hydroxylated monoclinic HfO2(001), with 7.6 bridging OH per nm², N atom (in C7H11HfN; bonded to 2 C and Hf, and to Hf of the surface) of the adsorbed product of the step O-H* + O-Hf(C5H5)(NMe2)2* → (O)2Hf(C5H5)(NMe2)* + HNMe2 (earlier: HfCp(NMe2)3 binds at O-H and loses NMe2 as HNMe2), coverage 0.95 per nm²
functional: r2SCAN ΔSCF on r2SCAN+rVV10 geometries
remark: its lab check passed, but had no case like this; the product may have lower forms
EB(N 1s) (adsorbate-free surface E_vac = 0, calibrated to one experimental line): 402.96 eV

adsorbate-free β-Si3N4(10-10), surface N atom (bonded to 2 Si, and to Al of the adsorbate; level with the adsorbate-free surface's top heavy atom; one of 2 alike) beside reacted AlCl3 (split into AlCl (on N) and 2 × Cl (on Si)), θ = 0.76 nm⁻²
functional: HSE06 ΔSCF on r2SCAN+rVV10 geometries
remark: its lab check passed, but had no case like this; other products may be lower
EB(N 1s) (adsorbate-free surface E_vac = 0, calibrated to one experimental line): 402.71 eV
EB(N 1s) − EB(substrate N 1s): -0.88 eV